the (110) monoclinic Zr3TiMo2N6 surface (space group C2/m) (8.9 Å film) was studied in HSE03, where its WF equals 2.48 eV.
Within optB88-vdW, the (11-20) rhombohedral Sr2PtAl surface (space group R3m) (10.8 Å film) is found to have a WF of 3.01 eV.
the (010) orthorhombic FeNi5 surface (space group Cmmm) (5.2 Å film) was studied in r2SCAN, where its WF equals 4.68 eV.
the (11-20) rhombohedral YNiCuZn surface (space group R3m) (6.2 Å film) was studied in r2SCAN, where its WF equals 3.96 eV.
the (110) cubic MnRh2Ga surface (space group Fm-3m) (10.6 Å film) was studied in PBEsol, where its WF equals 4.70 eV.
Within PBEsol, the (110) monoclinic ScCr2Te4 surface (space group C2/m) (11.3 Å film) is found to have a WF of 4.64 eV.
the (11-20) rhombohedral Fe2CoNi surface (space group R3m) (7.4 Å film) was studied in r2SCAN+rVV10 (remark: doubtful: the cells may differ in a second way, such as a distortion that only some of them made, so their differences needn't come from the stated change), where its WF equals 4.16 eV.
Within rev-vdW-DF2, the (110) tetragonal MgSc2Ir surface (space group P4/mmm) (17.6 Å film) is found to have a WF of 3.65 eV.
The (100) surface of Hf2ZrC3 (space group I4/mmm) (9.8 Å film) was studied in PBEsol, where its WF equals 3.49 eV.
A (10-10) thin film of CaLa2Te3 (about 12 Å thick ({211} on the underlying cubic axes), with Y for the outermost La) was studied in PBEsol, where its WF equals 3.61 eV.
Within PBEsol, the (11-20) surface of MgGa (space group P-6m2) (9.5 Å film) is found to have a WF of 3.43 eV.
Within WC, the (010) monoclinic Au4GeBi2 surface (space group P21/m) (9.2 Å film) is found to have a WF of 4.61 eV.
Within r2SCAN, the (10-10) trigonal PdNi5 surface (space group P-3m1) (11.0 Å film) is found to have a WF of 4.65 eV.
Within r2SCAN, the (110) tetragonal Ti5RuFe4 surface (space group P4/mmm) (8.3 Å film) is found to have a WF of 4.59 eV.
Within PBEsol, a (010) thin film of LaRu2B2 (about 9 Å thick, with Y for the outermost La) is found to have a WF of 4.30 eV.
Within HSE06, the (001) surface of PtAu4Ag4 (space group I4/mmm) (6.2 Å film) is found to have a WF of 4.71 eV.
Within PBEsol, the (110) cubic Sr2HgGe surface (space group Fm-3m) (8.2 Å film) is found to have a WF of 3.14 eV.
the (100) tetragonal Mg6RhAg surface (space group I4/mmm) (4.6 Å film) was studied in PBEsol, where its WF equals 3.59 eV.
the (001) orthorhombic MnPt3Cu surface (space group Cmcm) (5.8 Å film) was studied in HSE12s (remark: not the ground state), where its WF equals 4.82 eV.
Within r2SCAN+SOC, the (110) tetragonal TiPt2Cu surface (space group P4/mmm) (11.4 Å film) is found to have a WF of 4.76 eV.
An isolated sheet of orthorhombic PuI3 (space group Cmcm) (1 layer) was studied in rVV10 (remark: doubtful), where its WF equals 5.48 eV.
Within HSE06, the (100) surface of LaRhNiSnSb (space group P4/nmm) (8.8 Å film) is found to have a WF of 4.01 eV.
Within PBEsol, a (010) thin film of ordered CaGa1.5Al0.5 (about 9 Å thick (on the ordered crystal's own axes)) is found to have a WF of 3.77 eV.
the (10-10) hexagonal MnAl5 surface (space group P6322) (8.2 Å film) was studied in PBEsol (remark: doubtful), where its WF equals 4.19 eV.